First-principles data

With rigid-ion Morse (force field), we obtain for a (100)-oriented surface of TiSnO4 [Cmmm, no. 65] (10.0 Å thin film) a surface energy σ of 1.90 J/m2. Calculations on a (110)-oriented surface of Si3Ge2C3 [Fmm2, no. 42] (4.7 Å thin film) with GGA-PBEsol yield a surface energy σ of 1.37 J/m2.